First-principles data

1. hexagonal LaRhIn (P$\bar{6}$2m): DFT-r2SCAN La 5d PDOS at E$_{F}$ (states/eV/La atom) 0.74, La 4f PDOS at E$_{F}$ (states/eV/La atom) 0.10, Rh 4d PDOS at E$_{F}$ (states/eV/Rh atom) 0.51, In 5s PDOS at E$_{F}$ (states/eV/In atom) 0.044, In 5p PDOS at E$_{F}$ (states/eV/In atom) 0.72
2. tetragonal Cs$_{2}$KAg$_{2}$Br$_{7}$ (I4/mmm): r2SCAN+rVV10 electronic DOS at the Fermi energy 0.18 per eV per atom